Br2-mediated oxidation of the silicon model compound SiH(SiH3)2–H at the Si–H bond in aqueous solution, etchant conc. 1 M, single-step oxidation, 3 added explicit H₂O by ωB97M-V/SMD//B3LYP-D4 (remark: this method missed its lab check; rough, as its top isn't a saddle) => contribution of the gas-phase electronic energy to Δ‡G at T = 25 °C -32.1 kJ/mol, ΔΔG‡_solv (continuum model, 25 °C) 23.1 kJ/mol, ΔZPVE term in ΔG‡ (25 °C) 2.0 kJ/mol, thermal enthalpy term ΔH‡_therm of the Gibbs energy of activation at 25 °C 2.6 kJ/mol, ΔG‡ − ΔH‡ at 25 °C (entropic term, −TΔS‡) 47.0 kJ/mol
cleavage of the Si–Ge bond by aqueous OH⁻ in the Si(GeH3)3-GeH3 cluster model of SiGe, 3 extra explicit H2O, [etchant] = 1 M, associative pathway by ωB97M-V/SMD//B3LYP-D4 (remark: this method missed its lab check; ωB97M-V's barriers for Ge and SiGe are far above those from measured etch rates) => contribution of the gas-phase electronic energy to Δ‡G at T = 25 °C -103.1 kJ/mol, ΔΔG‡_solv (continuum model, 25 °C) 88.7 kJ/mol, ΔZPVE term in ΔG‡ (25 °C) 10.6 kJ/mol, thermal enthalpy term ΔH‡_therm of the Gibbs energy of activation at 25 °C -2.7 kJ/mol, ΔG‡ − ΔH‡ at 25 °C (entropic term, −TΔS‡) 62.0 kJ/mol
aqueous cleavage of the Sn-O bond of Sn(OH)3-OZn(OH)(H2O)2 (a cluster model of an oxide of In, Ga, Zn or Sn, such as IGZO or ITO) by HCl, reactants plus 3 explicit H2O, preformed etchant complex conc. 1 M, incoming group attaches to the metal first by ωB97M-V/SMD//B3LYP-D4 (remark: this method missed its lab check; the metal has fewer neighbors than in many solids, so may react far more easily than its film; the metal may hold too few waters; ωB97M-V's barriers on metals are below measured ones; forms with a further bridge, which can be much lower, were left out) => contribution of the gas-phase electronic energy to Δ‡G at T = 25 °C 26.4 kJ/mol, ΔΔG‡_solv (continuum model, 25 °C) 34.8 kJ/mol, ΔZPVE term in ΔG‡ (25 °C) 1.0 kJ/mol, thermal enthalpy term ΔH‡_therm of the Gibbs energy of activation at 25 °C -1.6 kJ/mol, ΔG‡ − ΔH‡ at 25 °C (entropic term, −TΔS‡) 2.6 kJ/mol
the aqueous cleavage of the Ge-Ge bond of GeH2(GeH3)-GeH3 (a cluster model of germanium) by HF with acetic acid, 3 further explicit waters, etchant at 1 mol/L, its parts already together, direct path with no adduct by ωB97M-V/SMD//B3LYP-D4 (remark: this method missed its lab check; ωB97M-V's barriers for Ge and SiGe are far above those from measured etch rates) => contribution of the gas-phase electronic energy to Δ‡G at T = 25 °C 148.0 kJ/mol, ΔΔG‡_solv (continuum model, 25 °C) -35.6 kJ/mol, ΔZPVE term in ΔG‡ (25 °C) -9.0 kJ/mol, thermal enthalpy term ΔH‡_therm of the Gibbs energy of activation at 25 °C 3.4 kJ/mol, ΔG‡ − ΔH‡ at 25 °C (entropic term, −TΔS‡) 49.2 kJ/mol
aqueous cleavage of the Si-O bond of Si(CH=CH2)(OH)2-OSiH3 (a cluster model of a low-k film or a silane's monolayer) by HF with H3O⁺, explicit solvation by 3 extra waters, 1 molar etchant in preassociated form, associative channel by ωB97M-V/SMD//B3LYP-D4 (remark: this method missed its lab check) => contribution of the gas-phase electronic energy to Δ‡G at T = 25 °C -2.7 kJ/mol, ΔΔG‡_solv (continuum model, 25 °C) -13.1 kJ/mol, ΔZPVE term in ΔG‡ (25 °C) 18.6 kJ/mol, thermal enthalpy term ΔH‡_therm of the Gibbs energy of activation at 25 °C -2.7 kJ/mol, ΔG‡ − ΔH‡ at 25 °C (entropic term, −TΔS‡) 61.3 kJ/mol
HCl-mediated In–P bond scission in the InP model cluster InCl2(H2O)-PH2 in water, reactants plus 3 explicit H2O, preformed etchant complex conc. 1 M, incoming group attaches to the metal first by ωB97M-V/SMD//B3LYP-D4 (remark: this method missed its lab check; the metal has fewer neighbors than in many solids, so may react far more easily than its film; the metal may hold too few waters; ωB97M-V's barriers on metals are below measured ones) => contribution of the gas-phase electronic energy to Δ‡G at T = 25 °C 72.8 kJ/mol, ΔΔG‡_solv (continuum model, 25 °C) -18.3 kJ/mol, ΔZPVE term in ΔG‡ (25 °C) -9.0 kJ/mol, thermal enthalpy term ΔH‡_therm of the Gibbs energy of activation at 25 °C -2.6 kJ/mol, ΔG‡ − ΔH‡ at 25 °C (entropic term, −TΔS‡) 6.1 kJ/mol
the aqueous cleavage of the Si-O bond of Si(OH)2F-OSi(OH)3 (a cluster model of SiO2) by H2SO4, 3 further explicit waters, etchant at 1 mol/L, its parts already together, associative path by ωB97M-V/SMD//B3LYP-D4 (remark: this method missed its lab check) => contribution of the gas-phase electronic energy to Δ‡G at T = 25 °C -60.0 kJ/mol, ΔΔG‡_solv (continuum model, 25 °C) 51.2 kJ/mol, ΔZPVE term in ΔG‡ (25 °C) 12.4 kJ/mol, thermal enthalpy term ΔH‡_therm of the Gibbs energy of activation at 25 °C -7.0 kJ/mol, ΔG‡ − ΔH‡ at 25 °C (entropic term, −TΔS‡) 74.5 kJ/mol
aqueous reaction SiH(OH)2-NHSiH3 + F⁻ (Si–N cleavage, SiN_x cluster model), 3 extra explicit H2O, [etchant] = 1 M, associative pathway by ωB97M-V/SMD//B3LYP-D4 (remark: this method missed its lab check; ωB97M-V's Si-N barriers are far below those from measured etch rates) => contribution of the gas-phase electronic energy to Δ‡G at T = 25 °C -69.1 kJ/mol, ΔΔG‡_solv (continuum model, 25 °C) 58.1 kJ/mol, ΔZPVE term in ΔG‡ (25 °C) 10.0 kJ/mol, thermal enthalpy term ΔH‡_therm of the Gibbs energy of activation at 25 °C -8.7 kJ/mol, ΔG‡ − ΔH‡ at 25 °C (entropic term, −TΔS‡) 73.9 kJ/mol
aqueous-phase hydrolysis of the Nb-O linkage by water in the NbO(OH)2-ONbO(OH)2 cluster representing Nb2O5, 3 extra explicit H2O, pure water, hydrolysis reaction by ωB97M-V/SMD//B3LYP-D4 (remark: this method missed its lab check; the metal has fewer neighbors than in many solids, so may react far more easily than its film; the metal may hold too few waters; ωB97M-V's barriers on metals are below measured ones; forms with a further bridge, which can be much lower, were left out) => contribution of the gas-phase electronic energy to Δ‡G at T = 25 °C 16.1 kJ/mol, ΔΔG‡_solv (continuum model, 25 °C) 50.8 kJ/mol, ΔZPVE term in ΔG‡ (25 °C) -11.3 kJ/mol, thermal enthalpy term ΔH‡_therm of the Gibbs energy of activation at 25 °C 0.7 kJ/mol, ΔG‡ − ΔH‡ at 25 °C (entropic term, −TΔS‡) -3.5 kJ/mol
oxidation of the Si–Ge linkage in the SiGe model compound SiH(GeH3)F–GeH3 with AcOOH in H2O, 3 extra explicit H2O, [etchant] = 1 M, multistep oxidation pathway by ωB97M-V/SMD//B3LYP-D4 (remark: this method missed its lab check; ωB97M-V's barriers for Ge and SiGe are far above those from measured etch rates) => contribution of the gas-phase electronic energy to Δ‡G at T = 25 °C 71.3 kJ/mol, ΔΔG‡_solv (continuum model, 25 °C) -51.1 kJ/mol, ΔZPVE term in ΔG‡ (25 °C) 0.5 kJ/mol, thermal enthalpy term ΔH‡_therm of the Gibbs energy of activation at 25 °C -1.2 kJ/mol, ΔG‡ − ΔH‡ at 25 °C (entropic term, −TΔS‡) 57.5 kJ/mol
the aqueous cleavage of the Si-O bond of SiH2(SiH3)-OH (a cluster model of silicon) by HF with H3O⁺, 3 further explicit waters, etchant at 1 mol/L, its parts already together, associative path by ωB97M-V/SMD//B3LYP-D4 (remark: this method missed its lab check) => contribution of the gas-phase electronic energy to Δ‡G at T = 25 °C -17.8 kJ/mol, ΔΔG‡_solv (continuum model, 25 °C) 6.5 kJ/mol, ΔZPVE term in ΔG‡ (25 °C) 6.9 kJ/mol, thermal enthalpy term ΔH‡_therm of the Gibbs energy of activation at 25 °C 0.2 kJ/mol, ΔG‡ − ΔH‡ at 25 °C (entropic term, −TΔS‡) 49.9 kJ/mol
aqueous cleavage of the Ti-N bond of Ti(OOH)(OH)2-NHTi(OH)3 (a cluster model of titanium nitride in peroxide) by HF with H3O⁺, reactants plus 3 explicit H2O, preformed etchant complex conc. 1 M, incoming group attaches to the metal first by ωB97M-V/SMD//B3LYP-D4 (remark: this method missed its lab check; rough, as its top isn't a saddle; the metal has fewer neighbors than in many solids, so may react far more easily than its film; the metal may hold too few waters; ωB97M-V's barriers on metals are below measured ones; forms with a further bridge, which can be much lower, were left out) => contribution of the gas-phase electronic energy to Δ‡G at T = 25 °C -44.2 kJ/mol, ΔΔG‡_solv (continuum model, 25 °C) 86.3 kJ/mol, ΔZPVE term in ΔG‡ (25 °C) -11.8 kJ/mol, thermal enthalpy term ΔH‡_therm of the Gibbs energy of activation at 25 °C 0.7 kJ/mol, ΔG‡ − ΔH‡ at 25 °C (entropic term, −TΔS‡) -2.7 kJ/mol
HF-mediated Si–N bond scission in the SiBN model cluster Si(NH2)3-NHBH2 in water, 3 extra explicit H2O, [etchant] = 1 M, associative pathway by ωB97M-V/SMD//B3LYP-D4 (remark: this method missed its lab check; probably overstates the barrier, as another protonated group would leave first; ωB97M-V's Si-N barriers are far below those from measured etch rates) => contribution of the gas-phase electronic energy to Δ‡G at T = 25 °C 52.5 kJ/mol, ΔΔG‡_solv (continuum model, 25 °C) 46.1 kJ/mol, ΔZPVE term in ΔG‡ (25 °C) -9.0 kJ/mol, thermal enthalpy term ΔH‡_therm of the Gibbs energy of activation at 25 °C -3.3 kJ/mol, ΔG‡ − ΔH‡ at 25 °C (entropic term, −TΔS‡) 8.0 kJ/mol
aqueous cleavage of the Si-Si bond of SiH2(OH)-SiH2BH3⁻ (a cluster model of boron-doped silicon) by HF2⁻, 3 extra explicit H2O, [etchant] = 1 M, associative pathway by ωB97M-V/SMD//B3LYP-D4 (remark: this method missed its lab check; continuum solvation is poor at so high a charge) => contribution of the gas-phase electronic energy to Δ‡G at T = 25 °C 304.7 kJ/mol, ΔΔG‡_solv (continuum model, 25 °C) -232.5 kJ/mol, ΔZPVE term in ΔG‡ (25 °C) 3.5 kJ/mol, thermal enthalpy term ΔH‡_therm of the Gibbs energy of activation at 25 °C -4.1 kJ/mol, ΔG‡ − ΔH‡ at 25 °C (entropic term, −TΔS‡) 61.6 kJ/mol
the aqueous cleavage of the Al-O bond of [Al(OH)3-OSi(OH)3]⁻ (a cluster model of a silicate of Al) by H3PO4, 3 further explicit waters, etchant at 1 mol/L, a path on which the metal first binds the new group by ωB97M-V/SMD//B3LYP-D4 (remark: this method missed its lab check; the metal has fewer neighbors than in many solids, so may react far more easily than its film; the metal may hold too few waters; ωB97M-V's barriers on metals are below measured ones; forms with a further bridge, which can be much lower, were left out) => contribution of the gas-phase electronic energy to Δ‡G at T = 25 °C 82.2 kJ/mol, ΔΔG‡_solv (continuum model, 25 °C) -49.9 kJ/mol, ΔZPVE term in ΔG‡ (25 °C) 2.6 kJ/mol, thermal enthalpy term ΔH‡_therm of the Gibbs energy of activation at 25 °C -7.6 kJ/mol, ΔG‡ − ΔH‡ at 25 °C (entropic term, −TΔS‡) 16.8 kJ/mol
aqueous cleavage of the Sb-O bond of Sb(OH)2-OSb(OH)2 (a cluster model of the native oxide of a III-V compound of Sb) by water, associative pathway in pure water, 3 extra explicit H2O by ωB97M-V/SMD//B3LYP-D4 (remark: this method missed its lab check) => contribution of the gas-phase electronic energy to Δ‡G at T = 25 °C 16.9 kJ/mol, ΔΔG‡_solv (continuum model, 25 °C) 14.5 kJ/mol, ΔZPVE term in ΔG‡ (25 °C) -3.7 kJ/mol, thermal enthalpy term ΔH‡_therm of the Gibbs energy of activation at 25 °C -4.2 kJ/mol, ΔG‡ − ΔH‡ at 25 °C (entropic term, −TΔS‡) 54.9 kJ/mol